Computed values

With PBEsol on HSE06 geometries, we obtain for a Pt(Al) center in AlN (aluminum nitride) (charge +1, spin 1, about C3v symmetry, nucleus: Pt with 4 N at 2.03 to 2.05 Å, part of the defect and with the most spin) (remark: transition-metal guests' couplings missed their lab check; much of the isotropic part may be the PAW potential's error; the orbital term is left out, and may be large) an isotropic ¹⁹⁵Pt hyperfine coupling a of -535 MHz. With HSE06, we obtain for a Pt(Mg) center in MgO (magnesium oxide) (charge 0, spin 1, about Oh symmetry, nucleus: Pt with 6 O at 2.23 Å, part of the defect and with the most spin) (remark: transition-metal guests' couplings missed their lab check; much of the isotropic part may be the PAW potential's error; the orbital term is left out, and may be large) an isotropic ¹⁹⁵Pt hyperfine coupling a of -1498 MHz. With DD-PBE0 on HSE06 geometries, we obtain for a Pt(Ga) center in GaP (gallium phosphide) (charge +1, spin 1, about Cs symmetry, nucleus: Pt with 4 P at 2.31 to 2.34 Å, part of the defect and with the most spin) (remark: transition-metal guests' couplings missed their lab check; the ground state is unsure; much of the isotropic part may be the PAW potential's error; the orbital term is left out, and may be large) an isotropic ¹⁹⁵Pt hyperfine coupling a of -408 MHz. Calculations on a Pt(Si) center in 3C-CSi [F-43m, No. 216] (3C polytype, charge 0, spin 1, about Cs symmetry, nucleus: Pt with 4 C at 2.04 to 2.05 Å, part of the defect and with the most spin) with HSE06 (remark: transition-metal guests' couplings missed their lab check; the ground state is unsure; much of the isotropic part may be the PAW potential's error; the orbital term is left out, and may be large) yield an isotropic ¹⁹⁵Pt hyperfine coupling a of -538 MHz. With DD-PBE0 on HSE06 geometries, we obtain for a Pt(C) center in cubic diamond (C) (charge -1, spin 3/2, about Td symmetry, nucleus: Pt with 4 C at 1.88 Å, part of the defect and with the most spin) (remark: transition-metal guests' couplings missed their lab check; much of the isotropic part may be the PAW potential's error; the orbital term is left out, and may be large) an isotropic ¹⁹⁵Pt hyperfine coupling a of -553 MHz. With PBEsol on HSE06 geometries, we obtain for a Pt(Al) center in α-Al2O3 (charge 0, spin 1/2, about C1 symmetry, nucleus: Pt with 6 O at 2.00 to 2.19 Å, part of the defect and with the most spin) (remark: transition-metal guests' couplings missed their lab check; much of the isotropic part may be the PAW potential's error; the orbital term is left out, and may be large) an isotropic ¹⁹⁵Pt hyperfine coupling a of -367 MHz.